Compound, System, Functional, Remark, Surface stress along the cell's 5.11 Å edge (positive if tensile) [N/m], Surface stress perpendicular to the cell's 5.11 Å edge (positive if tensile) [N/m], Magnitude of the shear surface stress along the cell's 5.11 Å edge [N/m]
unsupported 6-cation-layer Hf0.5Zr0.5O2 (001) slab cleaved from the monoclinic P21/c phase, "plane-by-plane Hf/Zr alternation, 1 × (3 O exchanged for 2 N) per surface, cell area 27 Å²", r2SCAN+rVV10, not checked against measurements, -1.27, 3.33, 3.45